First-principles data

Formula, Space group, Case, Functional, Remark, Result
AlZnAsS, R3m, carriers: holes, HSE06, -, "hole mass m_h along the lowest-mass direction with the HSE06 hybrid functional 0.31 m_e; largest principal hole effective mass (HSE06) 2.68 m_e; assured m*_DOS,h (HSE06) 0.54 m_e; valence band complexity factor N_v*K* from HSE06 1.3; assured p-type complexity factor at the HSE06 level 1.3; minimum vertical separation between the two highest valence bands near the VBM (HSE06) 0.18 eV"
Zn3MgO4, Pmn2_1, carriers: both, HSE06, -, "hole mass m_h along the lowest-mass direction with the HSE06 hybrid functional 2.09 m_e; largest principal hole effective mass (HSE06) 2.93 m_e; assured m*_DOS,h (HSE06) 3.45 m_e; valence band complexity factor N_v*K* from HSE06 1.6; assured p-type complexity factor at the HSE06 level 1.6; minimum vertical separation between the two highest valence bands near the VBM (HSE06) 0.02 eV"
In2Bi2Se5, R3m, carriers: holes, HSE06, -, "hole mass m_h along the lowest-mass direction with the HSE06 hybrid functional 0.19 m_e; largest principal hole effective mass (HSE06) 0.32 m_e; assured m*_DOS,h (HSE06) 0.21 m_e; valence band complexity factor N_v*K* from HSE06 0.7; assured p-type complexity factor at the HSE06 level 0.7; minimum vertical separation between the two highest valence bands near the VBM (HSE06) 0.86 eV"
defect chalcopyrite In2CdTe4, I-4, carriers: holes, HSE06, -, "hole mass m_h along the lowest-mass direction with the HSE06 hybrid functional 0.49 m_e; largest principal hole effective mass (HSE06) 0.62 m_e; assured m*_DOS,h (HSE06) 0.46 m_e; valence band complexity factor N_v*K* from HSE06 0.8; assured p-type complexity factor at the HSE06 level 0.8; minimum vertical separation between the two highest valence bands near the VBM (HSE06) 0.06 eV"
Ag2BeSnSe4, I-4, carriers: holes, HSE06, -, "hole mass m_h along the lowest-mass direction with the HSE06 hybrid functional 0.52 m_e; largest principal hole effective mass (HSE06) 0.80 m_e; density of states effective mass of holes calculated with the HSE06 hybrid functional 0.81 m_e; assured m*_DOS,h (HSE06) 0.81 m_e; valence band complexity factor N_v*K* from HSE06 1.3; assured p-type complexity factor at the HSE06 level 1.3"
LaAsO3, P21/m, carriers: holes, HSE06, -, "hole mass m_h along the lowest-mass direction with the HSE06 hybrid functional 0.62 m_e; largest principal hole effective mass (HSE06) 12.18 m_e; assured m*_DOS,h (HSE06) 2.22 m_e; valence band complexity factor N_v*K* from HSE06 3.8; assured p-type complexity factor at the HSE06 level 2.7; minimum vertical separation between the two highest valence bands near the VBM (HSE06) 0.08 eV"
AuNa2As, Cmcm, carriers: holes, HSE06, -, "hole mass m_h along the lowest-mass direction with the HSE06 hybrid functional 0.13 m_e; largest principal hole effective mass (HSE06) 2.36 m_e; assured m*_DOS,h (HSE06) 0.60 m_e; valence band complexity factor N_v*K* from HSE06 9.4; assured p-type complexity factor at the HSE06 level 1.3; minimum vertical separation between the two highest valence bands near the VBM (HSE06) 0.20 eV"
Al5As3Se3, Pmm2, carriers: holes, HSE06, -, "hole mass m_h along the lowest-mass direction with the HSE06 hybrid functional 0.39 m_e; assured m*_DOS,h (HSE06) 2.32 m_e; valence band complexity factor N_v*K* from HSE06 3.2; assured p-type complexity factor at the HSE06 level 3.2; minimum vertical separation between the two highest valence bands near the VBM (HSE06) 0.41 eV"
AgOF, P2_1/c, carriers: holes, HSE06, -, "hole mass m_h along the lowest-mass direction with the HSE06 hybrid functional 1.03 m_e; largest principal hole effective mass (HSE06) 2.24 m_e; assured m*_DOS,h (HSE06) 1.64 m_e; valence band complexity factor N_v*K* from HSE06 1.1; assured p-type complexity factor at the HSE06 level 1.1; minimum vertical separation between the two highest valence bands near the VBM (HSE06) 0.21 eV"
chalcopyrite BeSiAs2, -, carriers: holes, HSE06, -, "hole mass m_h along the lowest-mass direction with the HSE06 hybrid functional 0.37 m_e; largest principal hole effective mass (HSE06) 0.38 m_e; assured m*_DOS,h (HSE06) 0.60 m_e; valence band complexity factor N_v*K* from HSE06 2.0; assured p-type complexity factor at the HSE06 level 2.0; minimum vertical separation between the two highest valence bands near the VBM (HSE06) 0.00 eV"
Ti8O13, P-1, carriers: holes, HSE06, without spin-orbit coupling, "hole mass m_h along the lowest-mass direction with the HSE06 hybrid functional 1.80 m_e; largest principal hole effective mass (HSE06) 10.58 m_e; assured m*_DOS,h (HSE06) 2.64 m_e; valence band complexity factor N_v*K* from HSE06 1.0; assured p-type complexity factor at the HSE06 level 0.9; minimum vertical separation between the two highest valence bands near the VBM (HSE06) 0.33 eV"
InZnAgSe3, C222_1, carriers: holes, HSE06, -, "hole mass m_h along the lowest-mass direction with the HSE06 hybrid functional 0.51 m_e; largest principal hole effective mass (HSE06) 0.85 m_e; assured m*_DOS,h (HSE06) 0.60 m_e; valence band complexity factor N_v*K* from HSE06 0.9; assured p-type complexity factor at the HSE06 level 0.9; minimum vertical separation between the two highest valence bands near the VBM (HSE06) 0.03 eV"
Si2BP, I-42d, carriers: holes, HSE06, -, "hole mass m_h along the lowest-mass direction with the HSE06 hybrid functional 0.35 m_e; largest principal hole effective mass (HSE06) 0.39 m_e; assured m*_DOS,h (HSE06) 0.70 m_e; valence band complexity factor N_v*K* from HSE06 2.7; assured p-type complexity factor at the HSE06 level 2.7; minimum vertical separation between the two highest valence bands near the VBM (HSE06) 0.02 eV"